At the HSE06 level, the (101) surface of LiLuF4 in I41/a (9.2 Å film) shows an ionization energy of 9.64 eV.

At the PBEsol level, a (11-20) film of RaO (about 12 Å thick) shows an ionization energy of 2.13 eV.